Calculated properties

1. Mg2YPd4Al [R-3m]: optB86b-vdW density of states within about 0.4 eV of the Fermi level 0.401 states/eV per atom
2. TiCo4Ni [F-43m]: GGA-PBEsol density of states within about 0.4 eV of the Fermi level 1.363 states/eV per atom, spin polarisation near the Fermi level -60.57 %, largest spin moment on one atom 1.356 μB
3. VSnS₄ [P2/c, no. 13], neutral S-on-Sn antisite, 24 atoms per supercell: r2SCAN meta-GGA density of states within about 0.4 eV of the Fermi level 0.273 states/eV per atom, spin polarisation near the Fermi level 72.31 %, net spin moment of the cell 3.982 μB, largest spin moment on one atom 1.389 μB
4. TiCoGe [P31m, no. 157], Ga dopant on a Ge site (next to 6 Co and 3 Ti), 1/9 substitution: N12 density of states within about 0.4 eV of the Fermi level 0.824 states/eV per atom, spin polarisation near the Fermi level 1.02 %, net spin moment of the cell 0.508 μB, largest spin moment on one atom 0.067 μB
5. InGaPSb [P3m1, no. 156], Si dopant on a P site, 25% Si doping: GGA-PBEsol density of states within about 0.4 eV of the Fermi level 0.166 states/eV per atom
6. Tl₂VF₆ [Fm-3m, no. 225], neutral missing vanadium atom, 36 atoms per supercell: r2SCAN meta-GGA density of states within about 0.4 eV of the Fermi level 0.351 states/eV per atom, spin polarisation near the Fermi level -16.55 %, net spin moment of the cell 0.960 μB, largest spin moment on one atom 0.054 μB
7. Hf2WAl2Ga [C2/m]: HSE06 hybrid DFT density of states within about 0.4 eV of the Fermi level 0.433 states/eV per atom, shear modulus (Hill average) 101.7 GPa, Young's modulus (Hill average) 250.5 GPa, highest zone-centre vibration of the computed cell 458.6 cm⁻¹, energy of mixing from Hf2WAl3 and Hf2WGa3 in the R-3m structure -8.698 meV/atom, Poisson's ratio (Hill average) 0.231
8. D019 MoCo₃ [P6₃/mmc, no. 194], vanadium dopant on a Co site, 1/18 substitution: r2SCAN meta-GGA density of states within about 0.4 eV of the Fermi level 0.728 states/eV per atom, spin polarisation near the Fermi level 0.28 %, net spin moment of the cell 11.51 μB, largest spin moment on one atom 1.065 μB
9. Zr₅Ga₃O [P6₃/mcm, no. 193], Sn dopant on a Zr site (17-fold site), 1/20 substitution: HSE06 hybrid DFT density of states within about 0.4 eV of the Fermi level 0.428 states/eV per atom
10. Ag3Sn [Pm-3m], Li substituting for Ag, 1 in 24: r2SCAN meta-GGA (remark: doubtful) density of states within about 0.4 eV of the Fermi level 0.274 states/eV per atom
11. Mn₂FeSn₃ [Cmmm, no. 65], Zn dopant on a Sn site (site 1 of 2), 1/18 substitution: GGA-PBEsol density of states within about 0.4 eV of the Fermi level 0.559 states/eV per atom, spin polarisation near the Fermi level -36.29 %, net spin moment of the cell 36.71 μB, largest spin moment on one atom 2.471 μB
12. CaZnIn5 [P4/mmm], Hg substituting for Zn, 1 in 4: GGA-PBEsol density of states within about 0.4 eV of the Fermi level 0.416 states/eV per atom
13. Hf₂TiSnTe₆S₂ [P2/m, no. 10]: SOGGA density of states within about 0.4 eV of the Fermi level 0.382 states/eV per atom
14. V₁₅Ru [Pm-3m, no. 221], neutral missing vanadium atom (site 4 of 4), 32 atoms per supercell: GGA-PBEsol density of states within about 0.4 eV of the Fermi level 1.378 states/eV per atom
15. Pt₃Ni [P-6m2, no. 187], neutral missing Ni atom, 36 atoms per supercell: HSE06 hybrid DFT density of states within about 0.4 eV of the Fermi level 0.575 states/eV per atom, spin polarisation near the Fermi level -5.20 %, net spin moment of the cell 15.56 μB, largest spin moment on one atom 1.378 μB
16. Ti₄AlC₃ [P6₃/mmc, no. 194], Hf dopant on a Ti site (3-fold site), 4.17% Hf doping: r2SCAN meta-GGA density of states within about 0.4 eV of the Fermi level 0.265 states/eV per atom
17. W₂MoCo₃ [Pmm2, no. 25], neutral Mo-on-W antisite (next to 9 Co, 1 Mo and 2 W), 36 atoms per supercell: LAK density of states within about 0.4 eV of the Fermi level 1.049 states/eV per atom
18. La₂NiO₄ [Cmce, no. 64], Pb dopant on a La site, 25% Pb doping: MS0 density of states within about 0.4 eV of the Fermi level 0.075 states/eV per atom, spin polarisation near the Fermi level 99.54 %, net spin moment of the cell 3 μB, largest spin moment on one atom 1.386 μB
19. Ca₂Mg₃Pd [R-3m, no. 166], Zn dopant on a Mg site, 16.7% Zn doping: HSE12 density of states within about 0.4 eV of the Fermi level 0.419 states/eV per atom
20. YFeRuAsP [C2]: mBEEF density of states within about 0.4 eV of the Fermi level 0.378 states/eV per atom
21. PrIrGe [Pnma, no. 62]: r2SCAN meta-GGA density of states within about 0.4 eV of the Fermi level 0.812 states/eV per atom, spin polarisation near the Fermi level 54.61 %, largest spin moment on one atom 2.050 μB
22. MgCu6O8 [Fm-3m], neutral O interstitial, 30-atom cell: DFT-LDA density of states within about 0.4 eV of the Fermi level 0.521 states/eV per atom
23. Hf₅Al₁₁ [P4mm, no. 99], neutral H in an interstitial position, 32 atoms per supercell: rev-vdW-DF2 density of states within about 0.4 eV of the Fermi level 0.348 states/eV per atom
24. YIrZn [Cmcm, no. 63], Pt dopant on an Ir site, 1/12 substitution: vdW-DF density of states within about 0.4 eV of the Fermi level 0.474 states/eV per atom